Computed values

* Sb6TeO12 (space group No. 148): r²SCAN energy of formation -1.37 eV per atom
* MgTe (space group P42/mnm), +1% uniaxial strain along [100]: WC onset of strong absorption (10 per μm) 3.326 eV, reflectance at 589 nm 20.83 %, refractive index at 589 nm 2.679, extinction coefficient at 589 nm 0.000, refractive index at 193 nm 1.463, extinction coefficient at 193 nm 2.293
* Sr2CdO2I2 (space group C2/m): HSE06 calculated band gap 4.10 eV
* C40H42 (space group P-1): rVV10 (remark: doubtful) hole mass (harmonic mean over directions) 3.688 m_e
* Al4NP2As (space group Pmm2): HSE06 lattice constant a 3.730 Å, lattice constant b 3.733 Å, lattice constant c 10.26 Å, density 3.010 g/cm³, mean distance to the nearest neighbour 2.230 Å
* SnHg3S4 (space group No. 215), (001) plane strained biaxially by -1%: PBEsol energy relative to the unstrained cell 0.555 meV/atom, mean in-plane stress, positive in tension -0.329 GPa
* C8H12S4 (space group P-1), at 1.5 GPa: r2SCAN+D3(BJ) hole mass (harmonic mean over directions) 2.122 m_e
* Ru2Nb2C3 (space group No. 12): PBEsol density of states within about 0.2 eV of the Fermi level 0.365 states/eV per atom
* Fe9Al2Ga (space group No. 15): HSEsol (remark: doubtful: the cells may be in different spin or electronic states, so their differences needn't come from the stated change) net moment 2.01 μB per atom
* Ga4Al4P5As3 (space group Pmm2): GFN1-xTB (tight binding) (remark: without LO-TO splitting) top optical phonon 399 cm⁻¹
* CoZr4N5 (space group I4/m), spins alternating (001) planes: HISS density of states within about 0.4 eV of the Fermi level 0.192 states/eV per atom, largest spin moment on one atom 2.030 μB
* Co2WSi2 (space group No. 139): PBEsol bulk modulus 244 GPa
* Mg2In2O5 (space group No. 194): PBEsol energy of formation -2.07 eV per atom
* cubic Laves phase PuPt2: PBEsol net moment 1.70 μB per atom
* Cu2Se (space group No. 63): r²SCAN elastic Debye temperature 226.9 K [observed: Cu2Se (α, Fm-3m): Debye temperature 235 K]
* C16H10HgN4S4 (space group No. 5), (001) plane strained biaxially by -2.4%: PET-OMAD-S+D3(BJ) (machine-learned potential) energy relative to the unstrained cell 1.151 meV/atom, mean in-plane stress, positive in tension -0.737 GPa
* Mn2IrCo2PdGa2 (space group No. 115): PBEsol net moment 1.13 μB per atom
* Al3B3P4As2 (space group No. 156): PBEsol (remark: doubtful: the gap is so narrow that the bands may be crossed or inverted) calculated band gap 0.09 eV
* In4GaAlN6 (space group P3): LAK volume 14.3 Å³ per atom
* Co3AgAl4 (space group No. 229): PBEsol+SOC net moment 0.14 μB per atom
* SrPbSSe (space group No. 160), lattice fixed to that of SrCaSSe: PBEsol shear modulus (Hill average) 32.79 GPa, Young's modulus (Hill average) 85.12 GPa, elastic constant C11 110.7 GPa, elastic constant C12 38.60 GPa, elastic constant C13 59.28 GPa
* CS2 (space group No. 64): HSE06+D3 mean electron mass 1.42 electron masses
* Ti2WAl2 (space group No. 12), at a pressure of 15 GPa: r2SCAN+SOC density of states within about 0.2 eV of the Fermi level 0.615 states/eV per atom
* ZnGeP2 (space group Aem2): HSE06 calculated band gap 0.89 eV [observed: ZnGeP2 (chalcopyrite, I-42d): band gap 2.2 eV (298 K)]